r²SCAN run on CaBi2O6 (P42/mnm) finished: magnetic moment = 0.00 μB/atom
r²SCAN+rVV10 run on Ta4Mo3Te14 (P-62c) finished: sliding energy barrier = 1.37 meV/Å^2, sliding energy barrier (higher value if there are two interlayer gaps) = 1.37 meV/Å^2
r²SCAN run on SrPd2As2(103) (P4/nmm) finished: work function = 3.88 eV
r²SCAN run on FeNi6Al (Fm-3m) finished: incompressibility = 207 GPa
HSE06 run on GaTi2VO8 (Pmma) finished: computed min. direct gap = 3.04 eV, computed band gap including spin-orbit coupling = 2.86 eV
r²SCAN run on Fe3Si (Fm-3m) finished: magnetic moment = 1.64 μB/atom; vs experiment: saturation moment per atom 1.2 μB (DO3, extrapolated to 0 K)
HSE06 run on Cu2CdSnTe2Se2 (Fmm2) finished: computed E_gap = 0.49 eV
r²SCAN run on Ir9Zn5GaSi3 (P3m1) finished: formation energy ΔEcp relative to the most competing phases = 22 meV/atom, electronic DOS g(EF) = 0.13 per eV per atom